{"formula": "KScZr2O6", "sg": "Amm2", "xc": "HSE03", "calculated minimum direct band gap [eV]": 5.230}
{"formula": "tetragonal SnInAg", "sg": "I4mm, #107", "xc": "PBEsol", "unit-cell parameter a [Å]": 3.255, "lattice parameter c [Å]": 12.62, "density [g/cm3]": 8.483, "mean NN distance [Å]": 2.995}